Simulation summary

Nb2WMo3S6Se6 [P-62m] | rev-vdW-DF2 | energy of mixing from WMoS2Se2 and NbMoS2Se2 in the P-6m2 structure: -4.475 meV/atom